Computed values

When YNiAl2 in Cmcm is calculated with DFT-r2SCAN, the imaginary dielectric function ε2 (interband only) at 3 eV is 10 and the imaginary dielectric function ε2 (interband only) at 5 eV is 8.5.

We ran r2SCAN+rVV10 on Cs3AuPo in P63/m and found that its imaginary dielectric function ε2 (interband only) at 3 eV is 2.8 and its imaginary dielectric function ε2 (interband only) at 5 eV is 3.7.

When tetragonal Pt₄TiMg₃ in P4/mmm is calculated with DFT-r2SCAN, the imaginary dielectric function ε2 (interband only) at 3 eV is 12 and the imaginary dielectric function ε2 (interband only) at 5 eV is 7.8.

We ran DFT-r2SCAN on orthorhombic V₃Ag₂TeS₆ in Amm2 and found that its imaginary dielectric function ε2 (interband only) at 3 eV is 9.1 and its imaginary dielectric function ε2 (interband only) at 5 eV is 11.

We ran DFT-r2SCAN on ScZr2Si2 in P4/mbm and found that its imaginary dielectric function ε2 (interband only) at 0.5 eV is 42, its imaginary dielectric function ε2 (interband only) at 0.75 eV is 39, its imaginary dielectric function ε2 (interband only) at 1 eV is 31, its imaginary dielectric function ε2 (interband only) at 1.25 eV is 25, its imaginary dielectric function ε2 (interband only) at 1.5 eV is 17 and its imaginary dielectric function ε2 (interband only) at 2 eV is 21.

When NbNiSe5 in Cmcm is calculated with r2SCAN+rVV10, the imaginary dielectric function ε2 (interband only) at 3 eV is 9.2 and the imaginary dielectric function ε2 (interband only) at 5 eV is 7.9.

We ran DFT-r2SCAN on tetragonal Pt₃Mg₂Sc in P4/mmm and found that its imaginary dielectric function ε2 (interband only) at 0.5 eV is 55, its imaginary dielectric function ε2 (interband only) at 0.75 eV is 42, its imaginary dielectric function ε2 (interband only) at 1 eV is 26, its imaginary dielectric function ε2 (interband only) at 1.25 eV is 23, its imaginary dielectric function ε2 (interband only) at 1.5 eV is 26 and its imaginary dielectric function ε2 (interband only) at 2 eV is 15.

When rhombohedral Bi₂AsSe in R-3m is calculated with r2SCAN+rVV10, the imaginary dielectric function ε2 (interband only) at 3 eV is 7.2 and the imaginary dielectric function ε2 (interband only) at 5 eV is 1.6.

When BaSrAl2Si2 in P-3m1 is calculated with DFT-r2SCAN, the imaginary dielectric function ε2 (interband only) at 3 eV is 13 and the imaginary dielectric function ε2 (interband only) at 5 eV is 7.4.

When La2Ni3CuP4 in P-4m2 is calculated with DFT-r2SCAN, the imaginary dielectric function ε2 (interband only) at 3 eV is 13 and the imaginary dielectric function ε2 (interband only) at 5 eV is 10.

When cubic Ga₃RuLa in Pm-3m is calculated with DFT-r2SCAN, the imaginary dielectric function ε2 (interband only) at 3 eV is 14 and the imaginary dielectric function ε2 (interband only) at 5 eV is 12.

When orthorhombic InTeS in Cmcm is calculated with r2SCAN+rVV10, the imaginary dielectric function ε2 (interband only) at 0.5 eV is 1.5, the imaginary dielectric function ε2 (interband only) at 0.75 eV is 1.3, the imaginary dielectric function ε2 (interband only) at 1 eV is 1.8, the imaginary dielectric function ε2 (interband only) at 1.25 eV is 2.2, the imaginary dielectric function ε2 (interband only) at 1.5 eV is 2.7 and the imaginary dielectric function ε2 (interband only) at 2 eV is 5.3.